First-principles data

Task: estimate the r2SCAN result for an In atom (bonded to 6 O; 2.60 Å from the defect) at interstitial H (charge +1; as a hydroxyl; nearest metals In at 2.6 Å, In at 2.6 Å, Zn at 2.7 Å, Zn at 2.8 Å and Zn at 3.0 Å) in a-In-Zn-O (cation ratio In:Zn = 2:1) (remark: such values missed their lab check, which had only other elements; a learned potential made the glass; includes a lasting rearrangement of the glass).
Answer: ¹¹⁵In quadrupole coupling C_Q (eQV_zz/h) 235 MHz and asymmetry parameter η of the electric field gradient tensor 0.24